PW6B95-D3(BJ)//ωB97X-D3(BJ) run on reactant complex (RC) of the oxidative addition MoI4(g) + N2H4(g) → Mo(NH2)2I4(g), triplet (remark: not checked against measurements) finished: H_rel (298 K, separated reactants as zero) = -98.5 kJ/mol
rev-vdW-DF2 run on CH2CHCH2 on Si-terminated NiSi2(111) with 5.2 preadsorbed CH3 per nm², 1.15 nm² cell finished: Bader net charge Q_ads = -0.60 e, adsorbate-induced work function change = -0.07 eV, upper end of the adsorbate's harmonic vibrational spectrum = 3128 cm^-1
RPBE//rev-vdW-DF2 run on surface reaction CH3CHCH_ads → CH3CCH_ads + H_ads on Ti5Si3(0001), Si/Ti termination (remark: not checked against measurements; the program warned about an electronic state) finished: reaction energy relative to isolated adsorbed species, without coadsorbate interactions = -1.85 eV
r2SCAN meta-GGA run on ZrSi (zirconium monosilicide) [Cmcm], V_Zr–N_i complex (remark: not checked against measurements) finished: formation energy relative to the most stable N site in the extreme Zr-rich limit, where a native defect has zero formation energy = 6.40 eV, formation energy relative to the most stable N site in the extreme Si-rich limit, where a native defect has zero formation energy = 0.21 eV, formation energy relative to the most stable N site, at the midpoint of the chemical potential range = 2.51 eV
r2SCAN on r2SCAN+rVV10 geometries run on amorphous In2O3, reaction In-O + HBr → In-Br + H-O of one molecule with one In-O bond, at one 2.06 Å bond picked for a low transition state, with the attacked In bonded to 5 O, and the leaving O to 3 In at angles of 119° and 122° to the bond (remark: the same calculation in r2SCAN+rVV10 missed its lab check on reaction energies; a learned potential made the glass; other bonds change too; the search is unsure in glasses with a metal; the molecule falls apart with no barrier; the attacked bond doesn't fully break; includes a lasting rearrangement of the glass) finished: energy of the product minus that of the free molecule plus the empty glass = 0.71 eV
HSE06-D3(BJ)//r2SCAN+rVV10 with a CCSD(T) cluster correction run on α-cristobalite SiO2(101) slab terminated by 4.9 single Si–OH groups per nm² of surface, etch step (*O)3Si(NH2) + HCl(g) → (*O)3SiCl + NH3(g) (HCl replacing NH2), 1.63 nm² cell (remark: not checked against measurements; a proton is already shared or passed in the adsorbed state) finished: energy change on adsorption of the intact reactant (negative if bound) = -0.68 eV
r2SCAN meta-GGA run on In-Ga-O in the amorphous phase (In:Ga at. ratio 1:2), O atom (bonded to 1 In and 2 Ga; 1.77 Å from the defect) at interstitial H (charge +1; as a hydroxyl; nearest metals Ga at 2.5 Å, In at 2.6 Å, Ga at 2.6 Å, In at 2.7 Å and In at 2.9 Å) (remark: such values missed their lab check; a learned potential made the glass) finished: ¹⁷O quadrupolar coupling constant C_Q = 4.91 MHz, asymmetry parameter of the nuclear quadrupole interaction = 0.47
r2SCAN+rVV10 run on hydroxylated monoclinic ZrO2(001), with 7.5 bridging OH per nm², etch step *Zr + *OH + HF(g) + NH3(g) → *Zr-F + H2O(g) + NH3(g) (HF turning OH into H2O, with NH3 as the proton's relay), 1.07 nm² cell (remark: not checked against measurements; a better way to the gas may need less; the product is barely a minimum) finished: E_des (both gaseous products together) = 1.94 eV
B3LYP-D4/C-PCM with no outer waters run on aqueous-phase [Zr(C6H5O7)(OH)2(H2O)2]−, capped octahedral, singlet, ligand bound by 1 alcohol O and 2 carboxyl O, protonated at carboxyl O; ligand, in any protonation state: citrate finished: longest Zr–O(aqua) distance = 2.360 Å
rev-vdW-DF2 run on 4H-SiC(0001), with one OH on each top Si atom, band of the O-H stretch of hydrogen-bonded OH bonded to Si (the highest in wavenumber of 3 such; one mode per cell) at the reacting site after the step O-H* + Hf(NMe2)4 → O-Hf(NMe2)3* + HNMe2, 1.0 nm² cell (remark: not checked against measurements; an idealized termination; the product may have lower forms) finished: out-of-plane IR intensity per cell = 8.7 km/mol
r2SCAN on r2SCAN+rVV10 geometries run on non-crystalline SiOₓ of composition x = 1.75 (Si40O70 cell), reaction Si-O + HBr → Si-Br + H-O of one molecule with one Si-O bond, mean over 3 typical bonds (remark: the same calculation in r2SCAN+rVV10 missed its lab check on reaction energies; the glass is a bond-switching model; at some sites the attacked bond doesn't fully break) finished: energy of the product minus that of the free molecule plus the empty glass = 1.66 eV
RPBE//rev-vdW-DF2 run on the reaction H2O* + Br* → HBr* + OH* on Si-terminated Mo5Si3(110) (remark: the path's real top is probably higher; only an estimate, as no saddle converged; the top lies below the separated reactants or products) finished: activation barrier with respect to the separately adsorbed reactants = 0.83 eV
RPBE//r2SCAN+rVV10 run on otherwise adsorbate-free AlN(10-10) surface, reaction SiH4(g) + NH2* → NH(SiH3)* + H2(g) (exchange with a surface group; the two bonds swap partners) at a surface Al atom, a neighbouring N bears H, 1.23 nm² cell (remark: not checked against measurements; other bonds change too) finished: reaction energy from separated reactants to separated products = -0.40 eV, ΔE_rxn from the separated reactants to the adsorbed products, prior to desorption = -0.44 eV, energy of desorption of the gaseous product = 0.04 eV
PBEsol on rescaled r2SCAN geometries run on Ag (silver) [Fm-3m], self-supporting film (orientation (111), thickness 0.71 nm), 3 atomic layers, with 6.9 Cl atoms/nm² adsorbed in an ordered layer on the top face (remark: this method missed its lab check on elements' work functions) finished: WF (avg. of top and bottom faces) = 5.25 eV
harmonic transition-state theory on RPBE//rev-vdW-DF2 run on reaction MoCp2Cl2* → MoCp2Cl* + Cl* on Mo(110) precovered with 3.4 C2H5 per nm², 1.75 nm² cell (remark: an adsorbed state may be short-lived; it may split as it lands; may be too fast, as any rise to the separated fragments isn't counted) finished: log₁₀ of the forward rate constant kf (s⁻¹) at 200 °C = 7.4, log₁₀ of the forward rate constant kf (s⁻¹) at 300 °C = 8.2, log₁₀ of the forward rate constant kf (s⁻¹) at 400 °C = 8.8
HSE06 hybrid DFT run on baddeleyite-type hafnium oxide, H_i–Sn_Hf complex, net spin 0 μB at charge +1 and 1 μB at charge 0 (remark: one charge is never the lowest (negative U); such energies were too low in their lab check) finished: Eem for electron capture at q = +1 (vertical, if radiative) = 0.13 eV, vertical absorption energy for exciting an electron from the defect at charge 0 to the conduction band = 2.62 eV
r2SCAN meta-GGA run on NbN [P-6m2], O trapped at a vacancy of Nb, O next to 2 Nb and 4 N finished: minimum O-Nb distance = 1.90 Å, minimum O-N distance = 2.35 Å, off-center displacement of O from the vacancy at the nearest ideal Nb site = 1.36 Å
PBEsol on HSE06 geometries run on SiO2 on the polar faces of 4H-SiC (model 4), regular C-C bond with added O (charge 0; 0.5 Å into the 4H-SiC from the interface at the Si face (0001) of 4H-SiC; nearest its centre are C at 0.6 Å, O at 1.2 Å and C at 1.3 Å) in a stack (remark: atoms' shifts narrowly missed their lab check; one small model of the interface; a bond of the stack has broken; the named bond stays whole, and another breaks) finished: defect-induced initial-state C 1s CLS of a single atom at 0.6 Å from the centre of the defect = 1.49 eV, defect-induced initial-state C 1s CLS of a single atom at 1.3 Å from the centre of the defect = -0.05 eV, defect-induced initial-state C 1s CLS of a single atom at 2.0 Å from the centre of the defect = -0.07 eV, defect-induced initial-state C 1s CLS of a single atom at 2.1 Å from the centre of the defect = -0.05 eV, defect-induced initial-state Si 2p binding-energy shift for one atom 2.6 Å from the defect center (lower-valued of 2 site types at that distance) = 0.01 eV, defect-induced initial-state Si 2p binding-energy shift for one atom 2.6 Å from the defect center (higher-valued of 2 site types at that distance) = 0.09 eV
r2SCAN with half a core hole run on non-crystalline In–Ga–Zn oxide with [In]:[Ga]:[Zn] = 2:2:1, O atom (of a hydroxyl; neighbours Zn at 2.09 Å (which has 4 O), In at 2.16 Å (6 O), Zn at 2.18 Å (6 O); H at 0.977 Å; 0.98 Å from the defect) at interstitial H (charge +1; as a hydroxyl; nearest metals Zn at 2.4 Å, Zn at 2.6 Å, In at 2.7 Å, In at 2.7 Å and In at 2.8 Å), 1 eV broadening, energy scale calibrated to ZnO's measured peak (remark: not checked against measurements; a learned potential made the glass) finished: O K-edge absorption intensity at the top of peak 1 of 4 (as a cross section) = 0.99 Mb, O K-edge absorption cross section at the 2nd of 4 peaks = 1.17 Mb, O K-edge XANES intensity at the top of peak 3 of 4 (as a cross section) = 1.05 Mb, absolute height of the 4th of 4 oxygen K-edge XAS peaks = 0.50 Mb
r2SCAN meta-GGA run on wurtzite BeO doped with 25% Zn on the cation sites, stress-free, one quasi-random Be36Zn12O48 cell (remark: the same calculation in HSE06 missed its lab check) finished: calculated band-gap energy (counting any defect levels) = 4.6 eV
ωB97M-V/C-PCM//B3LYP-D4 run on HF2⁻-induced splitting of In(OH)F(H2O)-NHIn(OH)2(H2O) (InN model cluster) at its In–N bond under aqueous conditions, 3 further explicit waters, etchant at 1 mol/L, a path on which the metal first binds the new group (remark: this method missed its lab check; includes the metal's uptake of water; the metal may hold too few waters; forms with a further bridge, which can be much lower, were left out) finished: Gibbs energy change ΔG for forming the prereaction complex from the separated reactants at 25 °C = -80.1 kJ/mol, free energy of activation for step 1 (In-O bond rupture with In-F bond formation) relative to the separate reactants at 25 °C = -53.3 kJ/mol
HISS run on N dangling bond (two Si back-bonds) carrying added H in the interface region of Si3N4 on polar Al0.25Ga0.75N, 1.8 Å into the amorphous Si3N4 from interface 2, the N face, (000-1), of Al0.25Ga0.75N against Si3N4 (remark: one site in one model; a lower structure may be missing; not checked against measurements) finished: H binding energy at fixed charge state q = 0 (free-atom reference, positive = bound) = 4.78 eV, H BE w.r.t. isolated atom (Fermi level at Al0.25Ga0.75N VB maximum, positive = bound) = 4.78 eV, binding energy relative to an isolated H atom with the Fermi level at midgap of Al0.25Ga0.75N (positive = bound) = 4.57 eV, H removal energy referenced to the free atom at EF = Ev + Eg of Al0.25Ga0.75N (positive if bound) = 2.27 eV
r2SCAN+rVV10 run on Si(111)-(2×2) with adatoms and rest atoms, originally bare, with an adsorbed HF density of 5.9 nm⁻², 1.53 nm² cell (remark: a rebuilt layer, which a real surface needn't reach; this method missed its lab check on level shifts) finished: modification-induced vacuum level shift, measured against the potential deep inside the slab = 0.59 eV
RPBE on r2SCAN geometries run on PtAl2 (platinum dialuminide) [Fm-3m], cobalt diffusing by the vacancy mechanism, on Al's site, paired with a vacancy of Al, rich limits set by the pure elements or spontaneous vacancies, ignoring other compounds (remark: the same calculation in r2SCAN missed its lab check; diffusion in real samples may be far faster) finished: Ea for diffusion, equilibrium cv, Pt-rich = 1.66 eV, Ea for diffusion, equilibrium cv, Al-rich = 2.98 eV
r2SCAN+rVV10 run on amorphous Al2O3 with 7.2 OH per nm², loss peak (mostly the O-H stretch of hydrogen-bonded OH bonded to two Al; the lower in wavenumber of 2 such) in the infrared difference spectrum (after less before, reacting groups only, field normal to the surface, 20 cm-1 line width) of the step O-H* + HfCl4 → O-HfCl3* + HCl, 1.1 nm² cell (remark: such values missed their lab check in r2SCAN+rVV10; one small patch, and a learned potential made the glass; other bonds also changed, which the equation doesn't show; the product may have lower forms) finished: harmonic normal-mode frequency = 3431 cm^-1
optB88-vdW//rev-vdW-DF2 run on AlH(CH3)2 adsorbate on Al/Sc-terminated Al3Sc(111) with a preadsorbed Me-amd density of 2.5 nm⁻², 2.03 nm² cell, Me-amd: N,N'-dimethylacetamidinate (remark: the same calculation in rev-vdW-DF2 missed its lab check on clean surfaces; an adsorbed state may be short-lived; the clean surface's cell may differ in width) finished: ΔE_ads relative to the clean surface (positive = weaker adsorption) = -0.09 eV
r2SCAN with semicore states run on In-Zn-O in the amorphous phase (In:Zn at. ratio 2:1), In atom (bonded to 5 O at 2.03 to 2.23 Å), defect-free, quenched sample 5 (remark: such values missed their lab check, which had only other elements; a learned potential made the glass) finished: ¹¹⁵In NQCC (C_Q) = -239 MHz
r2SCAN-D4/SMD//B3LYP-D4 run on water-induced Si–Ge bond scission in aqueous SiF3-Ge(SiH3)3 (a molecular model of SiGe), 3 further explicit waters, in pure water, associative path (remark: this method missed its lab check; in ωB97M-V/SMD it lies below a neighboring minimum, so is no barrier from that side) finished: ΔG(separated reactants → H-transfer TS3) at 25 °C = 13.0 kJ/mol
optB88-vdW//rev-vdW-DF2 run on surface reaction CH3CHCHC_ads → CH2CHCHC_ads + H_ads on NiSi(010) terminated by both Ni and Si atoms (axis convention b < a < c) (remark: the same calculation in rev-vdW-DF2 missed its lab check) finished: activation energy from the adsorbed reactant = 1.08 eV
r2SCAN meta-GGA run on C [Fd-3m], Pd on C's site, in its lowest form at each charge (remark: the spin is unsure) finished: lowest eigenvalue of the elastic dipole tensor in charge state 0 (positive for lattice expansion) = 27.0 eV, second-largest principal component of the elastic dipole tensor for charge state 0 (positive if the defect expands the lattice) = 41.4 eV, largest eigenvalue of the defect force-dipole tensor at charge 0 (positive when the defect expands the lattice) = 41.4 eV
r2SCAN on HSE06 geometries run on cubic yttrium oxide, F_O–F_O complex, charge -1, spin 1/2, about C1 symmetry finished: total spin population on the F atoms = 0.00 electrons, total spin population on the O atoms = 0.35 electrons, total spin population on the Y atoms = 0.65 electrons
DD-RSH-CAM run on indium aluminum arsenide In3AlAs4 [P-43m], Ar_i, an ordered alloy (remark: the carriers may be the host's own; a charge may not be stable; a lower state may be missing; this method missed its lab check) finished: highest stable defect charge state = 2 e, q_min (lowest stable charge state) = 0.00 e